Crystal, Space group, Case, Functional, Remark, Result, expt.
TaMoN2, P3m1, -, r2SCAN+rVV10, -, electronic DOS in a window of about ±0.4 eV centered on the Fermi energy 0.298 states/eV per atom, -
W3MoSi8, P2/m, "Hf substituting for W (site 1 of 2), 1 in 6", DFT (PBE), -, electronic DOS in a window of about ±0.4 eV centered on the Fermi energy 0.228 states/eV per atom, -
Ga2Al2N3Sb, Pm, "neutral Ga vacancy (next to 1 N), 32-atom cell, from the pure elements", DFT (PBEsol), -, E_form 0.96 eV, -
CdGeSe3, R3m, "two-dimensional crystal, 2-layer-thick film", rVV10, -, mean distance to the closest neighbouring atom 2.716 Å; vertical distance between the top and bottom atoms 15.37 Å; average interlayer spacing 8.829 Å, -
SnS (110), Pnma, 9.4 Å thick layer, DFT (PBEsol), -, γ_surf 0.45 J/m2, -
beta-Ga2O3 (100), C2/m, 11.9 Å thick layer, HSE06@PBE, -, theoretical E_g^dir 3.994 eV, "bulk Ga2O3 (β, C2/m): smallest direct gap = 4.9 eV (ARPES)"
ZB GaAs (110), -, 4.1 Å thick layer, DFT (PBEsol), -, electron affinity (EA) 3.62 eV, "electron affinity = 4.07 eV (single crystal, (110) face, photoelectric threshold minus gap)"
Be12Ti, C2/m, "neutral Be vacancy (12-fold site), 26-atom cell, Be-rich", DFT (PBEsol), doubtful: it includes the strain energy of another functional's geometry, E_form 1.74 eV, -
NaAg2NbTe4, Fmm2, -, PET-OMAD-S (machine-learned potential), -, mean atomic volume 33.4 Å3/atom, -
NbMoSe4, Pmma, "As atom occupying a Se lattice site (next to 1 Mo and 2 Nb), 1 of 16 replaced", r2SCAN+D3(BJ), "doubtful: the cells may differ in a second way, such as a distortion that only some of them made, so their differences needn't come from the stated change", lattice constant a 12.80 Å; cell parameter along the b axis 3.384 Å; length of lattice vector c 5.850 Å; average distance from the dopant site to its 3 nearest neighbors 2.554 Å; volumetric strain based on volume per atom -0.680 %, -
SnHfGeSiO8, Pm, -, hybrid DFT (HSE06), doubtful: it includes the strain energy of another functional's geometry, ΔE_mix vs. Pm SnGe2SiO8 and Pm SnHf2SiO8 20.98 meV per atom, -
ordered Zr0.5Ti0.5Si (010), Pmc2_1, 5.1 Å thick layer, DFT (PBE), doubtful: it includes the strain energy of another functional's geometry, γ_surf 2.22 J/m2, -
KMgP, P4/nmm, "Sr atom occupying a K lattice site, 1 of 8 replaced", DFT (PBEsol), doubtful, total spin magnetic moment of the cell 0.259 μB; largest single-site spin moment (m_max) 0.016 μB, -
ordered Cd0.5Hg0.5S (11-20), P3m1, 8.3 Å thick layer, vdW-DF-cx, -, electron affinity (EA) 4.62 eV, -
LiAg2, P-3m1, -, DFT (PBE), -, electronic DOS in a window of about ±0.2 eV centered on the Fermi energy 0.289 states/eV per atom; average band velocity magnitude at E_F 10.91 10⁵ m/s, -
MoGaSi, P3212, "(0001) surface, 11.0 Å film", DFT (PBE), -, γ_surf 1.96 J/m2, -
Sc2InAl3S3Te6, -, two-dimensional crystal, PET-MAD-S 1.6 (machine-learned potential), doubtful: the cell and its end members may not have kept one structure, ΔE_mix vs. isostructural 2D InAlSTe2 and 2D ScAlSTe2 7.359 meV per atom, -
Tl3Al3Se5Te, Cm, -, r2SCAN+D3(BJ), -, harmonic average of the effective mass of holes over crystal directions 0.300 m₀, -
HfWO4, Cmmm, -, MACE-MPA-0 (machine-learned potential), doubtful: it relaxed to a cell whose proportions differ from the given one's by over 8%, mean atomic volume 12.7 Å3/atom, -
AlIn3P4, P-43m, "neutral Al-on-In antisite, 32-atom cell, from the pure elements", r2SCAN+D3(BJ)-ATM, -, E_form -0.66 eV, -
In2AlAs3, P3m1, -, r2SCAN+rVV10, -, theoretical widest DOS gap near the Fermi level E_F 0.480 eV; theoretical gap between the highest occupied and lowest unoccupied levels 0.480 eV, -
WMoTe4, P21/m, "neutral W vacancy, 24-atom cell, from the pure elements", PET-OMat-S (machine-learned potential), doubtful: it includes the strain energy of another functional's geometry, E_form 1.51 eV, -
B20 NiSi (001), -, 6.7 Å thick layer, DFT (r2SCAN), -, electronic DOS in a window of about ±0.2 eV centered on the Fermi energy 0.353 states/eV per atom, -
PtPdZn2, Cmcm, -, PET-OMAD-S (machine-learned potential), -, bulk modulus 168 GPa, -